Calculated properties

Q: What does r²SCAN-D4//ωB97X-D3(BJ) give for the gas-phase DEA reaction RhI4 + e⁻ → RhI3⁻ + I (remark: not checked against measurements; a ground state's spin is unsure)?
A: The 0 K thermochemical threshold energy is -1.93 eV.

Q: What does CCSD(T)//ωB97X-D3(BJ) give for the gas-phase dissociative ionization e⁻ + RhF(NH2) → RhF + NH2⁺ + 2 e⁻ (remark: not checked against measurements; a ground state's spin is unsure)?
A: The 0 K thermochemical threshold energy is 13.99 eV.

Q: What does ωB97M-V//ωB97X-D3(BJ) give for the gas-phase dissociative electron attachment e⁻ + MoMeF5 → MoF5⁻ + CH3 (remark: not checked against measurements)?
A: The 0 K thermochemical threshold energy is -2.37 eV.

Q: What does ωB97M-V//ωB97X-D3(BJ) give for the gas-phase ion-pair formation e⁻ + W(iPr)Cl5 → WCl5⁻ + iPr⁺ + e⁻ (remark: not checked against measurements; far from the other functionals)?
A: The 0 K thermochemical threshold energy is 4.35 eV.

Task: estimate the ωB97M-V//ωB97X-D3(BJ) result for the formation of the TaI2⁺/O⁻ ion pair in electron collisions with free TaOI2 molecules (remark: not checked against measurements).
Answer: 0 K thermochemical threshold energy 14.02 eV

Task: estimate the CCSD(T)//ωB97X-D3(BJ) result for the gas-phase dissociative ionization e⁻ + InCp → In⁺ + Cp + 2 e⁻ (remark: not checked against measurements).
Answer: 0 K thermochemical threshold energy 8.99 eV

Q: What does PBE0-D3(BJ)//ωB97X-D3(BJ) give for the formation of the SiHF2⁺/I⁻ ion pair in electron collisions with free SiHF2I molecules (remark: not checked against measurements)?
A: The 0 K thermochemical threshold energy is 8.85 eV.

Task: estimate the ωB97M-V//ωB97X-D3(BJ) result for the gas-phase ion-pair formation e⁻ + Ir(CO)(PMe3) → Ir(PMe3)⁻ + CO⁺ + e⁻ (remark: not checked against measurements; includes a large, rough spin-orbit shift; a ground state's spin is unsure).
Answer: 0 K thermochemical threshold energy 16.62 eV

Task: estimate the PBE0-D3(BJ)//ωB97X-D3(BJ) result for the gas-phase dissociative electron attachment e⁻ + Ta(NtBu)(NEtMe) → Ta(NtBu)⁻ + NEtMe (remark: not checked against measurements).
Answer: 0 K thermochemical threshold energy 3.13 eV

Task: estimate the B2GP-PLYP-D3(BJ)//ωB97X-D3(BJ) result for the gas-phase dissociative ionization e⁻ + GaCl(OEt) → Ga(OEt)⁺ + Cl + 2 e⁻ (remark: not checked against measurements).
Answer: 0 K thermochemical threshold energy 11.11 eV

Q: What does PBE0-D3(BJ)//ωB97X-D3(BJ) give for the gas-phase ion-pair formation e⁻ + MoCp(CO)2(NO) → Mo(CO)2(NO)⁺ + Cp⁻ + e⁻ (remark: not checked against measurements)?
A: The 0 K thermochemical threshold energy is 10.00 eV.

Q: What does ωB97M-V//ωB97X-D3(BJ) give for the gas-phase dissociative ionization e⁻ + Co(O)H2 → Co(O)H⁺ (rearranged) + H + 2 e⁻ (remark: not checked against measurements; unsure, as CCSD(T) disagrees; the double hybrid and the other functionals disagree; a species has a lower, rearranged form; the neutral has a lower form)?
A: The 0 K thermochemical threshold energy is 7.76 eV.